Ra<sub>2</sub>AcBiO<sub>6</sub> (I4/m, no. 87); r2SCAN meta-GGA; mass per unit volume: 8.95 g/cc; decomposition energy ΔE<sub>d</sub> (compound minus competing phases): -74 meV/atom; energy of cohesion: 5.08 eV atom⁻¹
NaAgCrF<sub>6</sub> (C2/c, no. 15); r²SCAN+U; mass per unit volume: 4.19 g/cc; decomposition energy ΔE<sub>d</sub> (compound minus competing phases): 15 meV/atom; DOS at the Fermi level: 0.14 per eV per atom
Z phase (CrTaN); r2SCAN meta-GGA; mass per unit volume: 12.31 g/cc; decomposition energy ΔE<sub>d</sub> (compound minus competing phases): 84 meV/atom; energy of cohesion: 6.23 eV atom⁻¹; DOS at the Fermi level: 0.32 per eV per atom
CrVO<sub>4</sub> (C2, no. 5); r²SCAN+U; mass per unit volume: 4.16 g/cc; decomposition energy ΔE<sub>d</sub> (compound minus competing phases): 39 meV/atom
Ta<sub>2</sub>Ni<sub>2</sub>In (P4/mbm, no. 127); r2SCAN meta-GGA; mass per unit volume: 12.89 g/cc; decomposition energy ΔE<sub>d</sub> (compound minus competing phases): 97 meV/atom; energy of cohesion: 5.68 eV atom⁻¹; DOS at the Fermi level: 0.53 per eV per atom
Ga(OH)F<sub>2</sub> (C2, no. 5); r²SCAN+rVV10; mass per unit volume: 4.39 g/cc; decomposition energy ΔE<sub>d</sub> (compound minus competing phases): 24 meV/atom; energy of cohesion: 4.26 eV atom⁻¹
Y<sub>3</sub>MnN (Pm-3m, no. 221); r2SCAN meta-GGA; mass per unit volume: 4.96 g/cc; energy of cohesion: 4.81 eV atom⁻¹; DOS at the Fermi level: 0.698 per eV per atom
Ag3Ni2F7 (P-1); r²SCAN+U; mass per unit volume: 5.64 g/cc